Computed values

trigonal ordered MoS0.5Te1.5 in No. 164, -2% (0001) biaxial strain / DFT-LDA / strain-induced change in total energy: 11.36 meV/atom / mean in-plane stress (negative in compression): -4.211 GPa